{"formula": "ordered PtSe₀.₇₅S₀.₂₅", "sg": "Pm3̄m", "xc": "LDA", "density of states within about 0.4 eV of the Fermi level [states/eV per atom]": 0.519}
{"formula": "half-Heusler TiPtGe", "sg": "F4̄3m", "case": "lutetium substituting for platinum, 1 in every 8 substituted", "xc": "r²SCAN", "substitution energy [eV]": 1.9}
{"formula": "uranium diarsenide", "sg": "Pnma", "experiment": "UAs2 (P4/nmm): ordered moment 1.6 μB (for U, 4.2 K)", "xc": "LDA", "density of states within about 0.4 eV of the Fermi level [states/eV per atom]": 2.017, "spin polarisation near the Fermi level [%]": 72.12, "largest spin moment on one atom [μB]": 1.672}
{"formula": "Na₂AgCl₃", "sg": "I4/mmm", "case": "neutral vacancy on the sodium sublattice, 30-atom host supercell, chemical potentials taken from the elemental phases", "xc": "MACE-MPA-0 (machine-learned potential)", "defect formation energy [eV]": 3.2}
{"formula": "Hf4IrPd", "sg": "P4/mcc", "xc": "r²SCAN", "lattice constant a [Å]": 6.498, "lattice constant c [Å]": 5.568}
{"formula": "ordered Ge₀.₃₇₅Si₀.₆₂₅", "sg": "I4̄2m", "xc": "r²SCAN", "lattice constant a [Å]": 5.520, "lattice constant c [Å]": 11.03}
{"formula": "ScCu₂O₄", "sg": "I4₁/a", "case": "neutral hydrogen interstitial, periodic cell with 28 atoms", "xc": "PBEsol", "density of states within about 0.4 eV of the Fermi level [states/eV per atom]": 0.376, "spin polarisation near the Fermi level [%]": 23.56, "net spin moment of the cell [μB]": 4.252, "largest spin moment on one atom [μB]": 0.471}
{"formula": "IrRhZnAl", "sg": "P4̄3m", "xc": "MACE-MPA-0 (machine-learned potential)", "shear modulus (Hill average) [GPa]": 100.5, "Young's modulus (Hill average) [GPa]": 257.8, "elastic constant C11 [GPa]": 306.0, "elastic constant C12 [GPa]": 144.4, "elastic constant C44 [GPa]": 116.2, "Poisson's ratio (Hill average)": 0.283}
{"formula": "kesterite CZTS", "case": "hafnium substituting for zinc, 1 in every 5 substituted", "xc": "MACE-MPA-0 (machine-learned potential)", "substitution energy [eV]": -1.0}
{"formula": "LaY₂ScP₄", "sg": "P2/m", "case": "tin substituting for phosphorus (next to 1 La, 2 Sc and 3 Y), 1 in every 16 substituted", "xc": "r2SCAN+SOC", "density of states within about 0.4 eV of the Fermi level [states/eV per atom]": 0.208}
{"formula": "Ge₂Si₅C", "sg": "Cm", "case": "boron substituting for silicon (site 4 of 5), 1 in every 30 substituted", "xc": "LDA", "density of states within about 0.4 eV of the Fermi level [states/eV per atom]": 0.107}
{"formula": "MnCr₂Se₄", "sg": "P1̄", "case": "neutral hydrogen interstitial, periodic cell with 28 atoms", "xc": "r2SCANh", "computed widest gap near the Fermi level [eV]": 1.097, "computed gap between filled and empty levels [eV]": 1.097, "net spin moment of the cell [μB]": 1, "largest spin moment on one atom [μB]": 4.352}
{"formula": "SrNi₂Al₉", "sg": "P6/mmm", "case": "neutral vacancy on the aluminum sublattice (10-fold site), periodic cell with 24 atoms", "xc": "r²SCAN", "mean outward shift of the defect site's first shell of neighbours [Å]": -0.051, "largest shift of a host atom [Å]": 0.180}
{"formula": "MnCoGe", "sg": "Pnma", "experiment": "saturation moment per atom 1.38 μB (TiNiSi type)", "xc": "HSE06", "net moment [μB/atom]": 1.3}
{"formula": "PtPdV6Si4", "sg": "Pm", "xc": "HISS", "density of states within about 0.4 eV of the Fermi level [states/eV per atom]": 0.365}
{"formula": "Zn2In2O5", "sg": "R3m", "xc": "PBEsol", "remark": "without LO-TO splitting", "top optical phonon [cm-1]": 679}
{"formula": "Ce₄TeSe₃Cl₄", "sg": "I4mm", "xc": "PBEsol", "density [g/cm³]": 6.138, "mean distance to the nearest neighbour [Å]": 2.932, "lattice constant a [Å]": 6.081, "lattice constant c [Å]": 15.61, "mean distance from Te to its 13 nearest neighbours [Å]": 3.451, "mean distance from Se to its 13 nearest neighbours [Å]": 3.438}
{"formula": "hcp silver", "case": "manganese on a lattice site, 1 in every 36 substituted", "xc": "GAM", "density of states within about 0.4 eV of the Fermi level [states/eV per atom]": 0.278, "spin polarisation near the Fermi level [%]": -5.62, "largest spin moment on one atom [μB]": 4.267}
{"formula": "FeAlSi", "sg": "I4mm", "case": "neutral iron antisite on the silicon site, 27-atom host supercell, chemical potentials taken from the elemental phases", "xc": "HSE06", "remark": "doubtful: it includes the strain energy of another functional's geometry", "defect formation energy [eV]": 0.0}
{"formula": "ordered Ta₀.₇₅Nb₀.₂₅Ru", "sg": "I4/mmm", "xc": "r²SCAN", "density [g/cm³]": 13.68, "mean distance to the nearest neighbour [Å]": 2.744, "lattice constant a [Å]": 6.102, "lattice constant c [Å]": 6.780, "mean distance from Ta to its 14 nearest neighbours [Å]": 2.924, "mean distance from Nb to its 14 nearest neighbours [Å]": 2.924}
{"formula": "CaPdF₄", "sg": "I4/mcm", "case": "bismuth substituting for calcium, 1 in every 4 substituted", "xc": "mBEEF", "remark": "doubtful: it includes the strain energy of another functional's geometry", "substitution energy [eV]": 6.5}
{"formula": "Ag₄Zn₅Al (110) surface", "sg": "P4/mmm", "case": "5.9 Å slab", "xc": "HISS", "remark": "doubtful", "density of states within about 0.2 eV of the Fermi level [states/eV per atom]": 0.285}
{"formula": "scheelite-type zirconium germanate", "case": "silicon substituting for germanium, doped with 10% silicon", "xc": "r2SCANh", "computed widest gap near the Fermi level [eV]": 5.495, "computed gap between filled and empty levels [eV]": 5.495}
{"formula": "LaFeSi₂", "sg": "Cmcm", "xc": "r²SCAN", "remark": "doubtful: it includes the strain energy of another functional's geometry", "energy of formation [eV/atom]": -0.6}